Compound & Case & Functional & Remark & Energy of the saddle point relative to the starting site (without zero-point energy) [eV] \\
\hline
outward diffusion of N at the Al-terminated RuAl(100) surface & the most weakly bound atom of an adsorbed layer of 9.8 N atoms/nm² (7 per cell), with the others left on the surface, from its most stable site up to 2.15 Å deep to that on the surface & rev-vdW-DF2 & not checked against measurements; not the effective barrier, as the route passes a lower minimum that would trap the atom & 1.90 \\
migration of atomic phosphorus out toward the stepped (211) face of rhodium & 1.4 P atoms/nm², from the most stable site 2.15–4.3 Å below the surface to the most stable surface site & rev-vdW-DF2 & not checked against measurements; a host atom moved far off its site; metastable, as a structure with a displaced host atom lies lower; a lower route may have been missed; not the effective barrier, as the route passes a lower minimum that would trap the atom & 0.73 \\
outward diffusion of C at the Si-terminated Mo3Si(110) surface & 1.5 C atoms/nm², from its most stable site 2.15 to 4.3 Å deep to that up to 2.15 Å deep & BEEF-vdW on rescaled rev-vdW-DF2 geometries & not checked against measurements; not the effective barrier, as the route passes a lower minimum that would trap the atom & 0.32 \\
nitrogen ingress at the (110) face of molybdenum & 6 N adatoms per cell (10.7 per nm²), the least tightly bound one going from its lowest-energy adsorbed state to its lowest-energy absorbed state up to 2.15 Å deep, the rest staying on the surface & BEEF-vdW on rescaled rev-vdW-DF2 geometries & not checked against measurements; the saddle leads to a state with another adatom moved; not the effective barrier, as the route passes a lower minimum that would trap the atom & 1.50 \\
hydrogen ingress at the (111) face of platinum & hydrogen at 2.1 atoms per nm², moving from its lowest energy minimum at depths up to 2.15 Å to its lowest at depths of 2.15 to 4.3 Å & BEEF-vdW on rescaled rev-vdW-DF2 geometries & not checked against measurements; not the effective barrier, as the route passes a lower minimum that would trap the atom & 0.30 \\
inward diffusion of O at the Si-terminated IrSi(011) surface & axes b < a < c, the most weakly bound atom of an adsorbed layer of 5.1 O atoms/nm² (4 per cell), with the others left on the surface, from its most stable site up to 2.15 Å deep to that 2.15 to 4.3 Å deep & rev-vdW-DF2 & not checked against measurements; the layer reconstructs the surface, and other reconstructions may be lower; a whole plane shifted sideways, so it may depend on the slab's size; metastable, as a structure with another adatom moved lies lower; the saddle leads to a state with a displaced host atom; the saddle leads to a state with another adatom moved; not the effective barrier, as the route passes a lower minimum that would trap the atom & 1.44 \\
outward migration of Cl at the C54-phase TiSi₂(131) surface with mixed Si/Ti termination & axes a < b < c, 1.4 Cl atoms/nm², from its most stable site 2.15 to 4.3 Å deep to that on the surface & rev-vdW-DF2 & not checked against measurements; a host atom moved far off its site; metastable, as a structure with a displaced host atom lies over 1 eV lower; the saddle leads to a state with a displaced host atom; not the effective barrier, as the route passes a lower minimum that would trap the atom & 0.05 \\
O diffusion into the Al-terminated Al₃Ta(110) surface & 3 O adatoms per cell (4.3 per nm²), the least tightly bound one going from its lowest-energy absorbed state up to 2.15 Å deep to the lowest-energy one 2.15–5 Å deep, the rest staying on the surface & BEEF-vdW on rescaled rev-vdW-DF2 geometries & not checked against measurements; not the effective barrier, as the route passes a lower minimum that would trap the atom & 1.10 \\
outdiffusion of fluorine at the ScSi(010) surface with Sc termination & axes c < a < b, the most weakly bound atom of an adsorbed layer of 10.3 F atoms/nm² (6 per cell), with the others left on the surface, from its most stable site up to 2.15 Å deep to that on the surface & RPBE on rescaled rev-vdW-DF2 geometries & not checked against measurements; metastable, as a structure with another adatom moved lies lower; the saddle leads to a state with another adatom moved; not the effective barrier, as the route passes a lower minimum that would trap the atom & -0.02 \\
outdiffusion of chlorine at the TaSi₂(101̄2) surface with Si termination & 1.0 Cl/nm², most stable site at 2.15–4.3 Å depth → most stable site at depth ≤ 2.15 Å & r2SCAN+rVV10 on rescaled rev-vdW-DF2 geometries & not checked against measurements; metastable, as a structure with a displaced host atom lies over 1 eV lower; the saddle leads to a state with a displaced host atom; not the effective barrier, as the route passes a lower minimum that would trap the atom & 0.01 \\
outdiffusion of oxygen at the NbSi₂(101̄2) surface with Si termination & O coverage 4.9 atoms/nm² (5 per cell), most weakly bound atom moving from its most stable subsurface site (depth ≤ 2.15 Å) to its most stable surface site, the rest staying adsorbed & RPBE on rescaled rev-vdW-DF2 geometries & not checked against measurements; a lower route may have been missed; the saddle leads to a state with another adatom moved; not the effective barrier, as the route passes a lower minimum that would trap the atom & 0.23 \\
outward diffusion of phosphorus at the Al-terminated γ-TiAl(110) surface & indices of the four-atom cell, 1.5 P atoms/nm², from its most stable site 2.15 to 5 Å deep to that up to 2.15 Å deep & rev-vdW-DF2 & not checked against measurements; metastable, as a structure with a displaced host atom lies over 1 eV lower; a whole plane shifted sideways, so it may depend on the slab's size; not the effective barrier, as the route passes a lower minimum that would trap the atom & 1.46 \\
B diffusion into the stepped Ru(101̄5) surface & boron at 1.0 atoms per nm², moving from its lowest energy minimum at depths up to 2.15 Å to its lowest at depths of 2.15 to 4.3 Å & BEEF-vdW on rescaled rev-vdW-DF2 geometries & not checked against measurements; not the effective barrier, as the route passes a lower minimum that would trap the atom & 2.19 \\
near-surface diffusion of O deeper into Si/Ti-terminated TiSi(210) & axes b < c < a, the most weakly bound atom of an adsorbed layer of 5.1 O atoms/nm² (5 per cell), with the others left on the surface, from its most stable site up to 2.15 Å deep to that 2.15 to 4.3 Å deep & r2SCAN+rVV10 on rescaled rev-vdW-DF2 geometries & not checked against measurements; not the effective barrier, as the route passes a lower minimum that would trap the atom & 1.38 \\
inward diffusion of N at the Mo/Si-terminated tetragonal MoSi2(110) surface & the most weakly bound atom of an adsorbed layer of 5.6 N atoms/nm² (3 per cell), with the others left on the surface, from its most stable site on the surface to that up to 2.15 Å deep & rev-vdW-DF2 & not checked against measurements; the saddle leads to a state with another adatom moved; not the effective barrier, as the route passes a lower minimum that would trap the atom & 1.03 \\
C diffusion into the Al-terminated NiAl(100) surface & carbon at 1.5 atoms per nm², moving from its lowest energy minimum at depths up to 2.15 Å to its lowest at depths of 2.15 to 4.3 Å & BEEF-vdW on rescaled rev-vdW-DF2 geometries & not checked against measurements; a host atom moved far off its site; metastable, as a structure with a displaced host atom lies lower; not the effective barrier, as the route passes a lower minimum that would trap the atom & 0.74 \\